crystal & case & theory & remark & core-level O 1s binding energy (from the vacuum level of the adsorbate-free surface, calibrated to one measured line) [eV] & core-level O 1s binding-energy shift (relative to the substrate's own line) [eV] \\
\hline
fluorinated monoclinic HfO2(-111), with 18.3 F per nm² & O atom (bonded to H and C, and to Hf of the surface; donating an H bond to F) of intact adsorbed EtOH, coverage 0.76 per nm² & HSE06 ΔSCF on r²SCAN+rVV10 geometries & its lab check passed, but had no case like this; the surface is metastable, as it has a lower form; a bond of the surface opens & 539.83 & 1.88 \\